Calculated properties

| compound | symmetry | case | method | remark | highest zone-center phonon [cm⁻¹] |
|---|---|---|---|---|---|
| IrSrSi | P4/nmm, tetragonal | - | HSE12s | without LO-TO splitting | 398 |
| Fe9Ge | C2/m | - | GGA-PBEsol | without LO-TO splitting | 315 |
| Nb2B | R-3m, rhombohedral | - | PET-OMAD-S (machine-learned potential) | without LO-TO splitting | 842 |
| Sn3NO4F3 | R3, rhombohedral | under 10 GPa | GGA-PBEsol | without LO-TO splitting | 1345 |